{"compound": "Cr2Fe5", "space_group": "I4/mmm", "method": "MEAM (force field)", "Hill shear modulus [GPa]": 86.39, "Hill-averaged Young's modulus [GPa]": 222.8, "elastic stiffness c11 [GPa]": 272.0, "elastic stiffness c12 [GPa]": 122.0, "elastic stiffness c13 [GPa]": 140.8, "elastic stiffness c33 [GPa]": 239.3}
{"compound": "As2HfMnO8", "space_group": "I-4m2", "system": "chlorine-on-oxygen substitution (2-fold site), site fraction 1/24", "method": "r2SCAN+rVV10", "remark": "not the ground state", "theoretical occupied-unoccupied gap [eV]": 0.526}
{"compound": "palmierite-type Ba3Nb2O8", "space_group": "R-3m", "system": "cerium-on-niobium substitution, site fraction 1/4", "method": "SCAN+rVV10", "total spin magnetic moment of the cell [Bohr magnetons]": 1, "maximum site-projected spin moment [Bohr magnetons]": 0.226}
{"compound": "Al5Ta4", "space_group": "I4/mmm", "method": "PBEsol", "density of states N(E) averaged over approximately EF ± 0.4 eV [states/eV per atom]": 0.427}
{"compound": "Ti4Nb2CN5", "space_group": "C2/m", "method": "HSE06", "theoretical Eg [eV]": 0.00}
{"compound": "AuRh3Y4", "space_group": "P4/mmm", "method": "r2SCAN+SOC", "density of states N(E) averaged over approximately EF ± 0.4 eV [states/eV per atom]": 0.519}
{"compound": "BaRu2Ge2", "space_group": "Fddd", "system": "(100) surface, 11.0 Å film", "method": "BEEF-vdW", "remark": "doubtful: it includes the strain energy of another functional's geometry", "surface energy [J/m²]": 1.28}
{"compound": "Ag3Au5Ti4", "space_group": "Imm2", "method": "PET-OMat-S (machine-learned potential)", "remark": "doubtful: the cell and its end members may not have kept one structure", "alloy formation enthalpy from the P4/nmm parent compounds TiAg2 and TiAu2 [meV per atom]": -8.495}
{"compound": "GaPdY2", "space_group": "P4/mmm", "system": "germanium-on-gallium substitution, site fraction 1/8", "method": "PBEsol", "density of states N(E) averaged over approximately EF ± 0.4 eV [states/eV per atom]": 0.590}
{"compound": "Ag20Cu11Fe", "space_group": "I4mm", "method": "rMS-RPBEl", "density of states N(E) averaged over approximately EF ± 0.4 eV [states/eV per atom]": 0.335, "electron spin polarization in an energy window around EF [%]": -15.17, "maximum site-projected spin moment [Bohr magnetons]": 2.982}
{"compound": "MgMoPd6", "space_group": "P4/mmm", "system": "neutral Mg vacancy, 32-atom cell", "method": "HSE06", "density of states N(E) averaged over approximately EF ± 0.4 eV [states/eV per atom]": 0.367}
{"compound": "ZrSnS2Se2", "space_group": "C2/m", "system": "sheet, 2 layers", "method": "rVV10", "remark": "doubtful: the cells may differ in a second way, such as a distortion that only some of them made, so their differences needn't come from the stated change", "ionization potential [eV]": 6.27}
{"compound": "Bi2MgTe4", "system": "tin-on-bismuth substitution in a sheet, site fraction 1/8", "method": "r2SCAN", "substitution energy E_sub [eV]": 0.37}
{"compound": "Cu2GeTe3", "space_group": "P1", "system": "neutral Te-on-Ge antisite (site 1 of 4), 24-atom cell", "method": "LDA", "density of states N(E) averaged over approximately EF ± 0.4 eV [states/eV per atom]": 0.305}
{"compound": "Al2CoLaMg", "space_group": "P4/mmm", "system": "neutral aluminum vacancy defect, 30-atom simulation cell, with respect to the elemental phases", "method": "LDA", "defect formation enthalpy ΔHf [eV]": 2.95}
{"compound": "Pd2InAl", "system": "(110) film, about 9 Å thick, with Ga for the outermost Al", "method": "rMS-RPBEl", "remark": "doubtful", "density of states N(E) averaged over approximately EF ± 0.2 eV [states/eV per atom]": 0.332}
{"compound": "Mg3N2 (trimagnesium dinitride)", "space_group": "P63/mmc", "system": "sulfur-on-nitrogen substitution (5-fold site), site fraction 1/28", "method": "rev-vdW-DF2", "remark": "doubtful: it includes the strain energy of another functional's geometry", "substitution energy E_sub [eV]": 1.21}
{"compound": "Mo2Se6Sn", "space_group": "Cm", "system": "neutral native molybdenum interstitial, cell size N_atoms = 27", "method": "rVV10", "remark": "doubtful: the average over energy may be far from the value at the Fermi level itself, and can even change the other way", "density of states N(E) averaged over approximately EF ± 0.4 eV [states/eV per atom]": 0.261}
{"compound": "Pd5Se2Sn", "system": "nickel-on-palladium substitution (10-fold site) in a sheet, site fraction 1/20", "method": "HSE06", "theoretical occupied-unoccupied gap [eV]": 0.000}
{"compound": "AgGa2InS4", "space_group": "I4/m", "method": "HSE06", "remark": "doubtful", "refractive index at 589 nm": 2.760, "k at 589 nm": 0.884, "k at 193 nm": 1.724}
{"compound": "In3AlO6", "space_group": "P-6m2", "system": "neutral O vacancy (next to 4 In), 30-atom cell, from the pure elements", "method": "LDA", "remark": "doubtful: it includes the strain energy of another functional's geometry", "defect formation enthalpy ΔHf [eV]": 3.82}
{"compound": "Ag3CaSr2", "space_group": "P-3m1", "system": "(11-20) slab, 8.0 Å thin film", "method": "SOGGA", "remark": "doubtful: it includes the strain energy of another functional's geometry", "surface energy [J/m²]": 0.61}
{"compound": "FeNb2TaZr2", "space_group": "C2/m", "method": "HSE06", "remark": "doubtful: it includes the strain energy of another functional's geometry", "alloy formation enthalpy from the R-3m parent compounds Zr2Nb3Fe and Zr2Ta3Fe [meV per atom]": 0.786}
{"compound": "Hf4Zr3Ti", "space_group": "Pmn21", "system": "W substituting for Zr (site 1 of 2), 1 in 12", "method": "TPSS", "remark": "doubtful: it includes the strain energy of another functional's geometry", "substitution energy E_sub [eV]": 1.26}
{"compound": "MgGeSb2", "space_group": "P3m1", "system": "(11-20) surface, 8.9 Å film", "method": "WC", "ionization potential [eV]": 4.75}
{"compound": "AuPd2Si4", "space_group": "R-3m", "system": "neutral palladium on the silicon site (6-fold site), 28-atom simulation cell, with respect to the elemental phases", "method": "vdW-DF2", "remark": "doubtful: it includes the strain energy of another functional's geometry", "defect formation enthalpy ΔHf [eV]": -0.52}
{"compound": "RhRu5Ta6", "space_group": "C2/m", "method": "vdW-DF2", "density of states N(E) averaged over approximately EF ± 0.4 eV [states/eV per atom]": 0.657}
{"compound": "MgLaYAl", "system": "(110) film, about 8 Å thick, with Ce for the outermost La", "method": "MVS", "remark": "doubtful", "WF [eV]": 3.60}
{"compound": "GeIrY", "space_group": "Pnma", "system": "(110) slab, 3.6 Å thin film", "method": "PBEsol", "density of states N(E) averaged over approximately EF ± 0.2 eV [states/eV per atom]": 0.505}
{"compound": "Fe4Pt", "space_group": "I4/m", "system": "cobalt-on-platinum substitution, site fraction 1/5", "method": "BEEF-vdW", "remark": "doubtful: it includes the strain energy of another functional's geometry", "substitution energy E_sub [eV]": 0.28}
{"compound": "MgO6Si2Sn", "system": "neutral magnesium on the silicon site in a sheet, cell size N_atoms = 30", "method": "r2SCAN", "remark": "doubtful", "electron affinity [eV]": 4.31}
{"compound": "CuPtSrZn", "space_group": "R3m", "system": "neutral native strontium interstitial, 32-atom simulation cell, with respect to the elemental phases", "method": "SevenNet-l3i5 (machine-learned potential)", "defect formation enthalpy ΔHf [eV]": 0.95}